Calculated properties

Formula & System & Functional & Remark & Share of the named motion in the band [%] \\
\hline
OH-terminated α-cristobalite SiO$_{2}$(101) with 4.9 single Si-OH groups per nm² & band of the wag of NH2 bonded to N and Ru (mixed with the N-N stretch of NH2 bonded to N and Ru; skeletal bend at Ru bonded to two N and two O; one mode per cell) at the reacting site after the step O-Ru(EtCp)* + N2H4 → O-Ru(NHNH2)* + EtCpH (earlier: Ru(EtCp)(dmpd) binds at O-H and loses dmpd as Hdmpd; dmpd = 2,4-dimethylpentadienyl), 1.6 nm² cell & r²SCAN+rVV10 & the product may have lower forms & 37 \\